Compound; Case; Functional; Remark; ¹¹⁵In quadrupolar coupling constant C_Q [MHz]
amorphous In-Ga-O with In:Ga = 1:1; "In atom (bonded to 6 O; 3.71 Å from the defect) at an O vacancy holding two H (charge +2; as one H on metal and a hydroxyl; the missing O was bonded to 2 In and 1 Ga; nearest metals Ga at 1.9 Å, In at 2.3 Å, In at 2.3 Å, Ga at 3.6 Å and In at 3.7 Å)"; LAK on r2SCAN geometries; "such values missed their lab check, which had only other elements; a learned potential made the glass"; -140